DFT results

compound; space group; system; method; valence band maximum below the vacuum level [eV]
Cs2LiVO4; Cmc21; (110)-oriented surface, terminated by Cs over O and O, from the bulk band edges; r2SCAN; 5.00